Simulation summary

MACE-MPA-0 (machine-learned potential) predicts that a neutral arsenic-on-antimony antisite defect (As_Sb) (site 1 of 2) in Ga₅P₂AsSb₂ (space group Cm) (30-atom supercell, elemental reference states) has an E_form of -0.43 eV.

MACE-MPA-0 (machine-learned potential) gives a neutral Sn vacancy (site 2 of 2) in Sn3SiO8 (space group Immm) (36-atom cell, from the pure elements) an E_form of 9.87 eV.

PBEsol gives neutral interstitial germanium (Geᵢ) in R8 Ge (32-atom supercell, elemental reference states) an E_form of 2.14 eV.

PBE predicts that a neutral zirconium-site vacancy (V_Zr) in HfZrCN (space group P4/mmm) (32-atom supercell, elemental reference states) (remark: doubtful: it includes the strain energy of another functional's geometry) has an E_form of 4.84 eV.